Calculated properties

TaSi₄Ge₅ (I-4m2) | GFN1-xTB (tight binding) | cell volume per atom: 22.7 A^3/atom